Calculated properties

1. Se in a void on the film side of the a-Ti0.50(Si,Ge)0.50/Si0.5Ge0.5 interface (sample 3, site 1, coordinated by 1 Ti, 4 Ge and 4 Si): HSE06 + spin-orbit coupling segregation energy from the bulk -1.83 eV, shift of the electron barrier 0.015 eV
2. S substituting for Si in atomic layer 1 of the interface between amorphous Ti0.50Si0.50 and Si (site 3, coordinated by 6 Ti and 2 Si, sample 11): HSE06 + spin-orbit coupling segregation energy from the bulk -2.87 eV, shift of the electron barrier 0.169 eV
3. As substituting for Ge in the amorphous layer at the Ti0.50(Si,Ge)0.50/Si0.5Ge0.5 interface (site 6, coordinated by 7 Ti, 1 Ge and 1 Si, sample 4): HSE06 (VASP, unrelaxed, k points: 2) segregation energy from the bulk -1.25 eV, shift of the electron barrier 0.02 eV
4. a-Ti0.50(Si,Ge)0.50/Si0.5Ge0.5 (contact sample 13, dopant: Al on Ge, plane 5, site 3, NN: 1 Ge, 3 Si): HSE06 + spin-orbit coupling segregation energy from the bulk -0.25 eV, shift of the electron barrier 0.700 eV
5. sample 1 of the Si0.5Ge0.5/amorphous Ti0.62(Si,Ge)0.38 junction with Si replaced by P at site 3 of plane 1 (neighbour shell of 2 Ti, 1 Ge and 2 Si): r2SCAN (our DFT code, on VASP's structure) segregation energy from the bulk -1.23 eV, shift of the electron barrier -0.190 eV
6. In-doped a-Ti0.50(Si,Ge)0.50/Si0.5Ge0.5 contact (wide sample 4, dopant on Si site 5 in plane 1, with 4 Ti and 2 Si nearest neighbours): HSE06 + spin-orbit coupling segregation energy from the bulk -0.91 eV, shift of the electron barrier 0.034 eV
7. B for Si in plane 1 (site 3, with 3 Co and 2 Si as neighbours) at a contact of amorphous Co0.50Si0.50 on Si, sample 4: r2SCAN (our DFT code, on VASP's structure) segregation energy from the bulk 0.28 eV, shift of the electron barrier 0.130 eV
8. a-Ti0.50(Si,Ge)0.50/Si0.5Ge0.5 (contact sample 3, dopant: B on Ge, plane 3, site 3, NN: 2 Ge, 2 Si): r2SCAN (VASP, unrelaxed, k points: 4) segregation energy from the bulk -0.07 eV, shift of the electron barrier 0.424 eV
9. gallium impurity occupying silicon site 3 in plane 5, surrounded by 4 Si, at an amorphous Ti0.50Si0.50 contact on silicon (wide sample 3): HSE06 (our DFT code, unrelaxed) segregation energy from the bulk -0.95 eV, shift of the electron barrier 0.452 eV
10. a-Ni0.50Si0.50/Si (contact sample 4, dopant: Sn_Si, plane 4, site 3, NN: 4 Si): r2SCAN (VASP, unrelaxed, k points: 4, spin orbit: False) segregation energy from the bulk -0.07 eV, shift of the electron barrier -0.012 eV
11. Sn dopant occupying void site 1, surrounded by 4 Ti and 5 Si atoms, in the film of amorphous-Ti0.50Si0.50-on-Si contact sample 23: HSE06 + spin-orbit coupling segregation energy from the bulk -0.2 eV, shift of the electron barrier -0.236 eV
12. B for Si in plane 1 (site 1, with 2 Ti and 3 Si as neighbours) at a contact of amorphous Ti0.50Si0.50 on Si, sample 13: r2SCAN (our DFT code, unrelaxed) segregation energy from the bulk -0.49 eV, shift of the electron barrier 0.105 eV
13. In-doped a-Ti0.50Si0.50/Si contact (sample 3, dopant on Si site 1 in the film, coordination 4 Ti + 3 Si): r2SCAN (our DFT code, on VASP's structure) segregation energy from the bulk -0.64 eV, shift of the electron barrier 0.07 eV
14. sample 3 of the Si0.5Ge0.5/amorphous Ti0.62(Si,Ge)0.38 junction with Si replaced by Sb at site 1 of plane 1 (neighbour shell of 3 Ti, 2 Ge and 1 Si): r2SCAN (VASP, relaxed, k points: 4, spin orbit: False) segregation energy from the bulk -1.39 eV, shift of the electron barrier -0.029 eV, volume added by the dopant 7.92 Å³
15. S for Si in plane 3 (site 1, with 3 Ge and 1 Si as neighbours) at a contact of amorphous Ti0.33(Si,Ge)0.67 on Si0.5Ge0.5, sample 4: HSE06 + spin-orbit coupling segregation energy from the bulk -1.46 eV, shift of the electron barrier -0.645 eV
16. a-Pt0.50Si0.50/Si (contact sample 1, dopant: Sb_Si, plane 5, site 1, NN: 4 Si): r2SCAN (our DFT code, on VASP's structure, spin orbit: False) segregation energy from the bulk -0.54 eV, shift of the electron barrier -1.381 eV
17. As substituting for Si in atomic layer 1 of the interface between amorphous Pt0.50Si0.50 and Si (site 1, coordinated by 2 Pt and 2 Si, sample 2): r2SCAN (our DFT code, on VASP's structure, spin orbit: False) segregation energy from the bulk -0.75 eV, shift of the electron barrier -0.131 eV
18. P dopant occupying void site 2, surrounded by 3 Ti and 5 Si atoms, in the film of amorphous-Ti0.50Si0.50-on-Si contact sample 23: r2SCAN (our DFT code, on VASP's structure, k points: 4) segregation energy from the bulk 0.74 eV, shift of the electron barrier 0.046 eV
19. substitutional Sn on Si site 2 (4 Si neighbors) in layer 4 of the a-Ti0.33(Si,Ge)0.67/Si0.5Ge0.5 contact (sample 3): r2SCAN (VASP, relaxed) segregation energy from the bulk 0.11 eV, shift of the electron barrier -0.025 eV, volume added by the dopant 7.59 Å³
20. a-Ti0.50Si0.50/Si (contact sample 26, dopant: As_Si, plane 3, site 4, NN: 4 Si): r2SCAN (our DFT code, unrelaxed, cells: 4) segregation energy from the bulk -0.25 eV, shift of the electron barrier -0.303 eV
21. a-Mo0.33Si0.67/Si (contact sample 3, dopant: Sn_Si, plane 4, site 1, NN: 4 Si): r2SCAN (VASP, relaxed) segregation energy from the bulk 0.26 eV, shift of the electron barrier -0.053 eV, volume added by the dopant 6.63 Å³
22. As substituting for Si in atomic layer 1 of the interface between amorphous Co0.50Si0.50 and Si (site 3, coordinated by 4 Co and 2 Si, sample 2): HSE06 + spin-orbit coupling segregation energy from the bulk -0.68 eV, shift of the electron barrier -0.230 eV
23. Sb substituting for Si in atomic layer 2 of the interface between amorphous Ti0.50Si0.50 and Si (site 4, coordinated by 3 Ti and 2 Si, sample 11): HSE06 (our DFT code, unrelaxed, k points: 2, spin: True, spin orbit: False) segregation energy from the bulk -2.01 eV, shift of the electron barrier -0.104 eV
24. a-Pt0.50Si0.50/Si (contact sample 3, dopant: P_Si, plane 3, site 1, NN: 4 Si): r2SCAN (our DFT code, on VASP's structure, k points: 4, spin orbit: False) segregation energy from the bulk -0.94 eV, shift of the electron barrier -0.614 eV
25. Ga for Ge in plane 4 (site 4, with 2 Ge and 2 Si as neighbours) at a contact of amorphous Ti0.50(Si,Ge)0.50 on Si0.5Ge0.5, sample 1: HSE06 + spin-orbit coupling segregation energy from the bulk -0.56 eV, shift of the electron barrier 0.875 eV
26. a-Ni0.50Si0.50/Si (contact sample 4, dopant: B_Si, plane 3, site 1, NN: 4 Si): HSE06 + spin-orbit coupling segregation energy from the bulk -0.26 eV, shift of the electron barrier 0.573 eV
27. Ga for Si in plane 2 (site 4, with 2 Co and 3 Si as neighbours) at a contact of amorphous Co0.50Si0.50 on Si, sample 1: r2SCAN (VASP, unrelaxed, k points: 2) segregation energy from the bulk -0.62 eV, shift of the electron barrier 0.04 eV
28. substitutional P on Si site 1 (4 Si neighbors) in layer 4 of the a-Ni0.50(Si,Ge)0.50/Si0.5Ge0.5 contact (sample 3): r2SCAN (VASP, unrelaxed, k points: 4) segregation energy from the bulk -0.52 eV, shift of the electron barrier -0.561 eV
29. C in a void on the film side of the a-Ti0.50(Si,Ge)0.50/Si0.5Ge0.5 interface (sample 16, site 2, coordinated by 3 Ti, 1 Ge and 4 Si): HSE06 + spin-orbit coupling segregation energy from the bulk -0.69 eV, shift of the electron barrier 0.116 eV
30. Al-doped a-Ti0.50Si0.50/Si contact (sample 6, dopant on Si site 1 in the film, coordination 2 Ti + 4 Si): r2SCAN (VASP, unrelaxed, k points: 4) segregation energy from the bulk -1.10 eV, shift of the electron barrier 0.165 eV
31. Se-doped a-Hf0.50Si0.50/Si contact (sample 4, dopant on Si site 1 in the film, coordination 3 Hf + 3 Si): HSE06 + spin-orbit coupling segregation energy from the bulk -2.76 eV, shift of the electron barrier 0.017 eV
32. Sb_Si at the a-Ni0.50(Si,Ge)0.50/Si0.5Ge0.5 contact (sample 4, plane 5, site 2, neighbours: 3 Ge, 1 Si): HSE06 + spin-orbit coupling segregation energy from the bulk -0.68 eV, shift of the electron barrier -1.08 eV